Computed values

HSE gives NaLi2Sb (space group Fm-3m) a computed minimum direct energy gap of 2.41 eV.

r²SCAN gives Lu2SiO4(CN2) (space group Pnma) a computed minimum direct energy gap of 4.24 eV.

HSE gives cubic pyrochlore lead pyrotantalate a computed minimum direct energy gap of 2.69 eV, a computed band gap including spin-orbit coupling of 2.58 eV, a density of 9.60 g/cm³ and a formation energy with respect to competing phases of 79 meV/atom.

HSE06+D3 predicts that Sn2TeBr2 (space group R-3m) has a computed minimum direct energy gap of 1.51 eV and a density of 5.44 g/cm³.

GGA-PBEsol predicts that Tl4BSe3Br (space group R3m) has a computed minimum direct energy gap of 1.35 eV.

HSE predicts that Rb2WO2F4 (space group Cm) has a computed minimum direct energy gap of 5.88 eV.

HSE gives Tl2CuScBr6 (space group Fm-3m) a computed minimum direct energy gap of 3.36 eV.

r2SCAN+rVV10 gives La2ZnO4 (space group I4/mmm) a computed minimum direct energy gap of 2.80 eV.